Calculated properties

| compound | symmetry | theory | result |
|---|---|---|---|
| C7H3N2NaO6 | P3_121 | r2SCAN+rVV10 | electrons per atom (filled shells, C 2p) 2.5; band centre from the valence band top (filled shells, C 2p) -4.73 eV; electrons per atom (filled shells, O 2p) 4.5; band centre from the valence band top (filled shells, O 2p) -3.07 eV; electrons per atom (filled shells, N 2p) 1.8; band centre from the valence band top (filled shells, N 2p) -7.82 eV |
| La9Co2In3 | P-3m1 | r2SCAN meta-GGA | electrons per atom (filled shells, In 5s) 1.3; band centre from the Fermi level (filled shells, In 5s) -4.93 eV; electrons per atom (filled shells, In 5p) 2.4; band centre from the Fermi level (filled shells, In 5p) -0.93 eV |
| Ta2NbWB4 | Amm2 | r2SCAN meta-GGA | electrons per atom (filled shells, B 2p) 2.5; band centre from the Fermi level (filled shells, B 2p) -5.18 eV |
| HfRh2IrB | P4/mmm | r2SCAN meta-GGA | electrons per atom (filled shells, B 2p) 2.5; band centre from the Fermi level (filled shells, B 2p) -5.75 eV |
| La3Fe2Si2N3 | I4/mmm | r2SCAN meta-GGA | electrons per atom (filled shells, Si 3p) 2.6; band centre from the Fermi level (filled shells, Si 3p) -3.61 eV; electrons per atom (filled shells, N 2p) 4.0; band centre from the Fermi level (filled shells, N 2p) -3.09 eV |
| PdP4F12 | I-43m | r2SCAN+rVV10 | electrons per atom (filled shells, Pd 4d) 9.3; band centre from the valence band top (filled shells, Pd 4d) -2.51 eV; electrons per atom (filled shells, P 3p) 1.6; band centre from the valence band top (filled shells, P 3p) -5.71 eV; electrons per atom (filled shells, F 2p) 5.5; band centre from the valence band top (filled shells, F 2p) -5.99 eV |
| La6AuIn3 | Pnnm | r2SCAN meta-GGA | electrons per atom (filled shells, La 5d) 2.2; band centre from the Fermi level (filled shells, La 5d) -1.52 eV; electrons per atom (filled shells, La 4f) 0.1; band centre from the Fermi level (filled shells, La 4f) -1.04 eV; electrons per atom (filled shells, Au 5d) 9.4; band centre from the Fermi level (filled shells, Au 5d) -5.21 eV |
| CsSb(AsO4)2 | P-3 | r2SCAN meta-GGA | electrons per atom (filled shells, As 4s) 0.5; band centre from the valence band top (filled shells, As 4s) -8.45 eV; electrons per atom (filled shells, As 4p) 1.2; band centre from the valence band top (filled shells, As 4p) -4.53 eV; electrons per atom (filled shells, O 2p) 5.0; band centre from the valence band top (filled shells, O 2p) -2.26 eV |